First-principles data

| Formula | Symmetry | Case | Functional | Remark | Result |
|---|---|---|---|---|---|
| AgAl8 | I4/mmm, #139 | - | DFT-LDA | - | atomic volume 16 Å^3/atom |
| Zn3Se2Te | P3m1, #156 | Bi atom occupying a Se lattice site (site 1 of 4), substitution level 1/16 | DFT-LDA | doubtful | net spin magnetic moment per cell 0.452 Bohr magnetons; maximum atom-resolved spin moment 0.135 Bohr magnetons |